Simulation summary

compound; space group; case; functional; remark; E_f [eV]
L10 PtPd; P4/mmm; neutral Pt vacancy, under -0.5% of biaxial strain in the (001) plane, 32-atom cell, Pd-rich; PBEsol; -; 1.47
tetragonal AlSi₂TaO₈; I4̄m2; neutral Al_Si center (site 2 of 2), 24-atom cell, from the pure elements; MACE-MPA-0 (machine-learned potential); -; 1.89
GeBi2Te4; -; neutral Ge vacancy in a sheet, 28-atom cell, from the pure elements; PBEsol; -; 1.54
monoclinic ordered Si₀.₅Ge₀.₅; Pm; neutral Liᵢ center, 32-atom cell, Si-rich; SevenNet-l3i5 (machine-learned potential); -; -0.25
monoclinic ordered Mg₀.₅Hg₀.₅I₂; P2₁/m; neutral V_Mg center, 24-atom cell, from the pure elements; PBE+D3(BJ); -; 3.96
hexagonal MoRuN₂; P6₃/mmc; neutral V_N center, 32-atom cell, from the pure elements; PBEsol; -; 0.15
rhombohedral ordered Al₀.₅In₀.₅N; R3m; neutral V_N center (next to 1 Al and 3 In), 28-atom cell, from the pure elements; optB88-vdW; doubtful: it includes the strain energy of another functional's geometry; 2.04
trigonal TiVRuC; P3̄m1; neutral v_Ti center, 32-atom cell, from the pure elements; LDA; doubtful: it includes the strain energy of another functional's geometry; 5.52
C54 TiSi₂; Fddd; neutral V_Ti center, 36-atom cell, Ti-rich; PBEsol; -; 4.11
rhombohedral ordered Sn₀.₂Ge₀.₂Si₀.₆; R3m; neutral V_Si center (site 5 of 6), 30-atom cell, from the pure elements; PET-MAD-S 1.6 (machine-learned potential); -; 3.62
cubic NaAg₂; Fd3̄m; neutral V_Ag center, 24-atom cell, Ag-rich; MACE-MPA-0 (machine-learned potential); -; 0.73
monoclinic Ga₅AlN₆; Cm; neutral V_N center (site 6 of 6), 24-atom cell, from the pure elements; PBEsol; -; 3.71
rock-salt RbI; -; neutral Cuᵢ center, 32-atom cell, I-rich; PBE+D3(BJ); doubtful: it includes the strain energy of another functional's geometry; 3.31
orthorhombic Mg₅ZnO₆; Cmmm; neutral V_O center (site 4 of 4), 24-atom cell, from the pure elements; PBEsol; -; 5.66
tetragonal In₂AlSbAs₂; I4̄m2; neutral Al_Sb center, under -3% of biaxial strain in the (001) plane (on the ordered crystal's own axes), 30-atom cell, from the pure elements; PBE+D3(BJ); doubtful: it includes the strain energy of another functional's geometry; 1.24
rhombohedral PbSnSe₂; R3̄m; neutral Pb_Sn center, 28-atom cell, from the pure elements; PET-MAD-S 1.6 (machine-learned potential); -; -0.53
monoclinic GaAlO₃; Cm; neutral V_Al center (6-fold site), 30-atom cell, from the pure elements; PET-OMat-S (machine-learned potential); -; 11.97
YSc2In3N6; P3m1; neutral N interstitial, 36-atom cell, from the pure elements; PBEsol; -; 2.53
tetragonal ordered In₀.₅Al₀.₅Sb; P4̄m2; neutral Sb_Al center, 32-atom cell, from the pure elements; SCAN; doubtful: it includes the strain energy of another functional's geometry; 1.76
monoclinic ScTaO₄; Pc; neutral V_O center (site 3 of 4), 24-atom cell, from the pure elements; PBEsol; -; 5.76
HfTi2NbSi8; Pm; neutral Ti vacancy (site 1 of 2), 24-atom cell, from the pure elements; PET-MAD-S 1.6 (machine-learned potential); -; 3.07
HfTi3O8; Pm; neutral O vacancy (site 6 of 8), 24-atom cell, from the pure elements; PBEsol; doubtful; 6.33
monoclinic ordered Sn₀.₂₅Ge₀.₂₅Si₀.₅O₂; C2; neutral V_O center (site 3 of 4), 24-atom cell, from the pure elements; r²SCAN+D3(BJ); doubtful: it includes the strain energy of another functional's geometry; 4.21
rock-salt ZnO; Fm3̄m; neutral Hᵢ center, 32-atom cell, Zn-rich; AM05; doubtful: it includes the strain energy of another functional's geometry; 1.62